DFT results

HSE03 gives In6AsSb5 (space group P4mm) (remark: doubtful) a density of states within about 0.4 eV of the Fermi level of 0.260 states/eV per atom.
PET-OMat-S (machine-learned potential) gives ordered Ga₀.₅Al₀.₅P₀.₂₅As₀.₇₅ (space group Pmm2) an elastic Debye temperature of 369.9 K.
DFT-LDA gives Heusler MnCo2Si (space group Fm-3m) a density of states within about 0.4 eV of the Fermi level of 0.491 states/eV per atom, a spin polarisation near the Fermi level of 29.76 % and a largest spin moment on one atom of 2.966 μB. As measured, it has an ordered moment of 3.57 μB (Heusler, for Mn).
HSE12 predicts that a RhPd₄Ni₄(1 1 0) slab (space group I4/mmm) (thickness t = 11.2 Å) has a computed band gap of 0.00 eV.
DFT (PBEsol) predicts that the (11-20) surface of Na2Nb2Se3S (space group P3m1) (5.2 Å film) has an electron affinity of 4.04 eV.
HSE06 hybrid DFT predicts that the (100) surface of FeCuO (space group P4/nmm) (11.3 Å film) (remark: not the ground state) has a computed band gap of 0.00 eV.
r²SCAN+D4 predicts that ordered In₀.₂Al₀.₄Ga₀.₄Sb (space group Imm2) has a mean electron mass of 0.05 m_e.
SG4 predicts that Zr3Ti2N5 (space group I4/mmm) has a density of states within about 0.4 eV of the Fermi level of 0.410 states/eV per atom.
r2SCAN meta-GGA gives a SrRuRhSi₂(1 0 0) slab (space group I4̄m2) (thickness t = 8.3 Å) a mean distance to the nearest neighbour of 2.501 Å, a distance between the film's outermost nuclei of 6.685 Å and a shortest distance between two atoms of 2.292 Å.
HSE03 gives CoAuAgSn₂ (space group P3m1) a computed band gap of 0.00 eV.
DFT (PBEsol) predicts that a slab cut parallel to the (010) plane of TiW₂NbO₈ (with a thickness of about 10 Å, orientation given in the ordered crystal's own axes) has a density of states within about 0.2 eV of the Fermi level of 0.583 states/eV per atom.
DFT (PBEsol) predicts that a Nb₅W₃(1 1 0) slab (space group P4/mmm) (thickness t = 6.8 Å) has a density of states within about 0.2 eV of the Fermi level of 1.053 states/eV per atom.
PET-OMat-S (machine-learned potential) gives an In₂BiTe(1 1 0) slab (space group Cmcm) (thickness t = 9.1 Å) a surface energy of 0.21 J/m2.
optB86b-vdW predicts that Ir3Si (space group I4/mcm) has a density of states within about 0.4 eV of the Fermi level of 0.601 states/eV per atom.
r2SCAN meta-GGA gives La_Sc (next to 10 Cu and 8 Ni) in Sc₂Ni₅Cu₅ (space group Pmmm) (1 out of 4) a density of states within about 0.4 eV of the Fermi level of 0.652 states/eV per atom.
DFT (PBEsol) gives a slab cut parallel to the (001) plane of Nb (about 14 Å thick, with titanium in place of the outermost niobium) a mean distance to the nearest neighbour of 2.701 Å, a height between the outermost atoms of 11.57 Å and a distance from a replaced site to the nearest atom of the rest of the film of 2.655 Å.